{"compound": "Al2Ti6O", "space_group": "Fm-3m, cubic", "method": "r²SCAN", "crystallographic density Dx [g/cc]": 4.394, "average nearest-neighbour interatomic distance [Å]": 2.282, "lattice parameter along the a axis [Å]": 8.142, "average O-site bond length (6 nearest neighbors) [Å]": 2.112}
{"compound": "Pt3Ta4", "space_group": "P6/mmm, hexagonal", "method": "TPSS", "density of states within about 0.2 eV of the Fermi energy [states/eV per atom]": 0.572}
{"compound": "LiO2Cl", "space_group": "C2/c, monoclinic", "method": "PBEsol", "polycrystalline transverse sound velocity [km/s]": 2.279, "θD^el [K]": 332.1}
{"compound": "Ga2Cu2Se3S", "space_group": "C2, monoclinic", "system": "at 4 GPa", "method": "HISS", "lowest zone-center optical phonon frequency (negative if imaginary) [1/cm]": 66.70}
{"compound": "Fr4AgBr3", "space_group": "Cmmm", "method": "PET-MAD-S 1.6 (machine-learned potential)", "remark": "doubtful: it relaxed to a cell whose proportions differ from the given one's by over 8%; without LO-TO splitting", "top zone-centre optical mode [1/cm]": 68}
{"compound": "ZnCdMg2O4", "space_group": "R-3m, rhombohedral", "system": "uniaxial strain ∥ [0001]: +3%", "method": "r²SCAN", "mean atomic volume [Å³/atom]": 10.5}
{"compound": "Sn2MgO3", "space_group": "Pmm2, orthorhombic", "system": "lattice parameters set to MgZn2O3 values", "method": "r²SCAN", "average nearest-neighbour interatomic distance [Å]": 1.929, "average Sn-site bond length (4 nearest neighbors) [Å]": 2.143}
{"compound": "B2 LaMg", "method": "r2SCAN-L", "density of states within about 0.2 eV of the Fermi energy [states/eV per atom]": 1.096, "avg. Fermi velocity vF [10⁵ m/s]": 3.308}
{"compound": "GaAgHf2", "space_group": "Fm-3m, cubic", "method": "r²SCAN", "mean atomic volume [Å³/atom]": 18.8}
{"compound": "AgFr2AsCl6", "space_group": "Fm-3m, cubic", "system": "+2.4% isotropic strain within the (001) plane", "method": "PET-MAD-S 1.6+D3(BJ) (machine-learned potential)", "mean atomic volume [Å³/atom]": 28.7}
{"compound": "SnGe3Si6", "space_group": "Imm2, orthorhombic", "system": "+1.5% isotropic strain within the (100) plane", "method": "r²SCAN", "mean atomic volume [Å³/atom]": 22.7}
{"compound": "InGa5PBi5", "space_group": "Pmm2", "method": "HSE06", "theoretical band gap Eg [eV]": 0.00}